1. TiMg$_2$SiN$_4$ in Pm, monoclinic: PBEsol+DMFT largest lasting moment of a d shell in the paramagnet 0.000 μB, largest instantaneous moment of a d shell 1.322 μB
2. C$_7$H$_{12}$Cl$_6$N$_6$O$_6$ in C2, monoclinic, at 1 GPa: r2SCAN+D3(BJ) (remark: without LO-TO splitting) highest zone-center phonon 3763 cm⁻¹
3. ordered Sn$_{0.5}$Si$_{0.5}$O$_2$ in F$\bar{4}$3m, cubic: LDA electron effective mass 0.50 electron masses
4. MnSe in P$\bar{3}$m1, trigonal, +2% biaxial strain in the (0001) plane, other dimensions held: r²SCAN largest spin moment on one atom 4.224 μB